| compound | case | method | remark | C_Q (e²qQ/h) of ⁷¹Ga [MHz] | electric field gradient asymmetry parameter |
|---|---|---|---|---|---|
| InGaZnO<sub>4</sub> (amorphous, low density, 4.75 g/cm³) | Ga atom (bonded to 4 O and 1 H; to 5 O without the defect; 2.16 Å from the defect) at an O vacancy holding one H (charge -1; as H on metal; the missing O was bonded to 1 In, 2 Ga and 1 Zn; nearest metals Ga at 1.9 Å, Ga at 2.2 Å, In at 2.3 Å, Ga at 2.9 Å and Zn at 3.0 Å) | r2SCAN | such values missed their lab check; a learned potential made the glass; metals trap two of the electrons, and in HSE06 such forms are almost never as stable as charge +1 | -25.2 | 0.79 |